First-principles data

At the HSE level, ZrAgCu4 [#216] (remark: without LO-TO splitting) shows a highest phonon wavenumber at q = 0 (without LO–TO splitting) of 309 cm^-1. At the DFT-LDA level, InGaS2 [#11] shows an electron effective mass of 0.33 m0.